formula	symmetry	system	theory	remark	result
CaFe2P2	I4/mmm	(103) surface, ending in Fe over P	DFT (r2SCAN)	-	outward relaxation of surface Fe atoms relative to the slab center -0.08 Å
CsSmSiS₄	P2₁2₁2₁, orthorhombic	substitutional F on the S site, crystallographic site 4a located at 0.05, 0.51, 0.09	r²SCAN+rVV10 with HSE06 band edges	4f levels left out	(+/-) defect level above the top of the valence band 2.84 eV; (+/-) defect level below the bottom of the conduction band 0.98 eV
CuIn₂AsTe₂ (0 0 1) surface	I4̄m2, tetragonal	top layer a half layer of Cu, then Te, from the bulk band edges	r²SCAN+rVV10	-	E_vac − E_CBM 4.60 eV
La₄MgCo (1 1 0) surface	F4̄3m, cubic	top layer 2 La (out of 5 La), then Co, 3 La (out of 5 La) and Mg	DFT (r2SCAN)	-	outward relaxation of surface La atoms relative to the slab center -0.04 Å
Sc₄GeS₃ (1 0 1) surface	I4/mmm, tetragonal	top layer a half layer of ScS, then ScS and ScGe	DFT (r2SCAN)	-	WF 2.82 eV
Li₃NbO₄ (trilithium niobate)	P2/c, monoclinic	Nb vacancy defect	r²SCAN with HSE06 band edges	further charges may be stable	emission FWHM at 300 K for hole capture in charge state -4 0.79 eV
MgZnSe2	Cm	Pr on Zn's site, site 2a at 0.49 0 0.49	hybrid DFT (HSE06)	4f levels left out	(+/0) defect level above the top of the valence band 2.96 eV; (+/0) defect level below the bottom of the conduction band 0.04 eV
AgInP2Se6	P-31c	Br on Se's site	hybrid DFT (HSE06)	further charges may be stable	(+/-) defect level above the top of the valence band 0.98 eV; (+/-) defect level below the bottom of the conduction band 0.47 eV
cryolite-type sodium hexafluoroscandate (0 0 1) surface	-	top layer NaF, then F, from the bulk band edges	hybrid DFT (HSE06)	-	ionization potential 9.30 eV
Ca3Al2O6	I4/mmm	(001) surface, ending in O over Ca, from the bulk band edges	DFT (r2SCAN)	-	ionization potential 4.41 eV
Ru₂Si	Pnma, orthorhombic	dilute-limit As incorporation	DFT (r2SCAN)	it replaces Si	enthalpy of solution at saturation 0.33 eV; change in volume on solute incorporation 2.5 Å³ per solute atom
Ba4Ta2O9	P63/m	Mo on Ta's site	r²SCAN with HSE06 band edges	-	(+/0) defect level above the top of the valence band 3.48 eV; (+/0) defect level below the bottom of the conduction band 2.10 eV; (0/-) defect level above the top of the valence band 4.32 eV; (0/-) defect level below the bottom of the conduction band 1.27 eV; (-/2-) defect level above the top of the valence band 4.75 eV; (-/2-) defect level below the bottom of the conduction band 0.84 eV